Within PW91, orthorhombic ZrN [Immm] is found to have a near-Fermi-level density of states (DOS, window half-width ≈ 0.4 eV) of 0.338 states/eV per atom.
Within GFN1-xTB (tight binding), triclinic SnGe5Si10 [P1] is found to have a K0 of 78 GPa.
A neutral Si vacancy in V5Si3 [P63/mcm] (32-atom cell, V-rich) was studied in PET-OMat-S (machine-learned potential), where its defect formation enthalpy ΔHf equals 2.13 eV.
Within PET-MAD-S 1.6 (machine-learned potential), monoclinic NbWTa2S6Se2 [Pm] (remark: doubtful: it includes the strain energy of another functional's geometry) is found to have an E_form of -1.07 eV/atom.
A neutral vacancy on the nitrogen sublattice (V_N) (site 5 of 8) in monoclinic GeSi2N4 [Pm] (28-atom supercell, referenced to the pure elements) was studied in LDA (remark: doubtful: it includes the strain energy of another functional's geometry), where its defect formation enthalpy ΔHf equals 6.11 eV.
cubic Cs2AgInCl6 was studied in PBE, where its E_form equals -1.41 eV/atom.
A neutral niobium antisite on the tantalum site (Nb_Ta) (site 1 of 3) in orthorhombic Ta5NbN6 [Pmm2] (24-atom supercell, referenced to the pure elements) was studied in r²SCAN, where its defect formation enthalpy ΔHf equals -0.07 eV.
A two-dimensional structure of trigonal Ga2TeSe [P3m1] (N = 2 layers) was studied in PBE+D3(BJ), where its CBM depth below vacuum equals 3.93 eV.
Within PBEsol, rock-salt RbF [Fm-3m] is found to have a calculated widest gap in the density of states around EF of 5.388 eV and a calculated E_gap (HOMO-LUMO) of 5.388 eV. Experiment gives it a band gap of 10.3 eV (NaCl structure).
Ti2Mo2CN [I-4m2] was studied in PBEsol, where its length of lattice vector a equals 4.196 Å, its lattice parameter c equals 8.420 Å, its density equals 7.027 g/cm^3, its mean nearest-neighbour distance equals 2.014 Å and its minimum atomic pair distance r_min equals 1.992 Å.
Within PET-OMat-S (machine-learned potential), monoclinic Ni4GeSi3 [Pm] is found to have a G_Hill of 58.48 GPa and an E_VRH of 155.9 GPa.
Within PW91, the (110) tetragonal CoFe3 surface [P4/mmm] (thickness t = 5.9 Å) is found to have a net magnetization of 2.44 μ_B/atom.
A germanium substitutional on gallium (Ge_Ga) (site 5 of 5) in triclinic GaVC2 [P1] (1 in every 10 substituted) was studied in PBEsol, where its length of lattice vector a equals 3.273 Å, its cell length b equals 5.580 Å, its lattice parameter c equals 13.05 Å, its average distance from the impurity site to the 4 nearest atoms equals 1.976 Å and its change in average atomic volume equals -0.244 %.
Within rev-vdW-DF2, a phosphorus substitutional on tellurium (P_Te) (next to 3 Ge and 3 Sc) in trigonal ScGe2SbTe5 [P3m1] (doped with 20% phosphorus) is found to have a length of lattice vector a of 4.054 Å, a lattice parameter c of 16.81 Å, an average distance from the impurity site to the 6 nearest atoms of 2.714 Å and a change in average atomic volume of -8.892 %.
orthorhombic Mo2WSn6 [C222] was studied in LDA, where its avg. distance from W to its 10 NNs equals 2.927 Å.
A neutral vacancy on the nitrogen sublattice (V_N) (site 1 of 2) in beta-Si3N4 [P63/m] (42-atom cell, Si-rich growth conditions) was studied in MACE-MPA-0 (machine-learned potential), where its defect formation enthalpy ΔHf equals 2.50 eV.
AgF2 [P21/c] was studied in PBE+D3(BJ), where its length of lattice vector a equals 3.745 Å, its cell length b equals 5.177 Å, its lattice parameter c equals 5.874 Å, its density equals 5.261 g/cm^3, its mean nearest-neighbour distance equals 2.092 Å and its conventional unit-cell parameter β equals 126.1 degrees. As measured, AgF2 (orthorhombic, Pbca) has a density of 5.942 g/cm³.
the (11-20) hexagonal CsLiS surface [P63/mmc] (thickness t = 4.3 Å) was studied in HSE06@PBE, where its ionisation energy equals 4.17 eV.
trigonal Ge2Sb2S5 [P-3m1] was studied in LDA, where its effective mass of electrons equals 0.22 m0.
Within PBEsol, orthorhombic Ta2HfSi6 [C222] is found to have a near-Fermi-level density of states (DOS, window half-width ≈ 0.2 eV) of 0.211 states/eV per atom.
HfO2 [Pbca] was studied in PBEsol, where its E_form equals -3.56 eV/atom. As measured, HfO2 (phase not stated) has a formation enthalpy of -1147.7 kJ/mol.
Within r2SCAN+D4, a two-dimensional structure of rhombohedral BiSbTe3 [R-3m] (1 monolayer) is found to have an effective mass of electrons of 0.11 m0.
A neutral vacancy on the oxygen sublattice (V_O) (site 8 of 8) in orthorhombic Hf2ZrTiO8 [Pmm2] (24-atom supercell, referenced to the pure elements) was studied in MACE-MPA-0 (machine-learned potential), where its defect formation enthalpy ΔHf equals 6.14 eV.
orthorhombic GeSi3O8 [Cmmm] was studied in PBEsol, where its calculated widest gap in the density of states around EF equals 3.343 eV and its calculated E_gap (HOMO-LUMO) equals 3.343 eV.
Within r²SCAN, trigonal Cd4S3Te [P3m1] is found to have an average volume per atom of 27.7 Å^3/atom.
the (110) cubic EuS surface [Fm-3m] (thickness t = 12.1 Å) was studied in r²SCAN (remark: doubtful), where its work function Φ equals 2.36 eV. In the lab, EuS (cubic, Fm-3m) shows a work function of 3.3 eV.
The (001) surface of rock-salt NbC [Fm-3m] (11.2 Å film) was studied in r²SCAN, where its surface energy per unit area equals 1.55 J/m². As measured, NbC (Fm-3m) has a mean surface energy of 2.35 J/m².
Within PBEsol+D3(BJ), rhombohedral In3Ga2Al2As7 [R3m] (remark: doubtful: it includes the strain energy of another functional's geometry) is found to have an E_form of -0.23 eV/atom.
A cobalt substitutional on platinum (Co_Pt) in monoclinic PtPdNi2Si4 [Pm] (1 in every 4 substituted) was studied in PBE, where its length of lattice vector a equals 5.377 Å, its cell length b equals 3.448 Å, its lattice parameter c equals 5.851 Å, its average distance from the impurity site to the 10 nearest atoms equals 2.511 Å and its change in average atomic volume equals -1.729 %.
Within PBE+D3, a two-dimensional structure of rhombohedral BiSbI6 [R3] (N = 2 layers) is found to have an ionisation energy of 6.14 eV.
Within vdW-DF-C09, a barium substitutional on strontium (Ba_Sr) in rhombohedral SrNb3O6 [R3m] (1 in every 7 substituted) (remark: doubtful: it includes the strain energy of another functional's geometry) is found to have a substitution energy E_sub of 0.17 eV.
Within HSE06@PBE, a neutral vacancy on the selenium sublattice (V_Se) in tetragonal Cd5S2Se2Te [I-4m2] (cell size N_atoms = 30) is found to have a calculated widest gap in the density of states around EF of 1.418 eV and a calculated E_gap (HOMO-LUMO) of 1.418 eV.